Calculated properties

We ran r2SCAN+rVV10 on rearranged OH-terminated amorphous Ta2O5 after adsorption of 0.8 HF/nm² (cell area 1.27 nm²) (remark: from a provisional projection; one patch of a glass that a learned potential made) and found that its mean F-Ta ICOHP for added F bonded to 1 Ta is -6.30 eV and its average F–Ta ICOBI of added F atoms coordinated to 1 Ta is 0.72.